Q: What does HSE06 give for tetragonal double perovskite WCdSr2O6?
A: The calculated direct band gap is 4.64 eV, the calculated band gap including spin-orbit coupling is 4.57 eV and the calculated min. direct gap (incl. SOC) is 4.57 eV.

Q: What does HSE06 give for 3R-tantalum disulphide (space group R3m)?
A: The calculated direct band gap is 0.55 eV.